Computed values

r2SCAN run on dimolybdenum phosphide(110) slab (space group Pnnm) finished: surface energy σ = 2.25 J m-2
r2SCAN+rVV10 run on GaB4As5(100) slab (space group I-4) finished: surface energy σ = 1.46 J m-2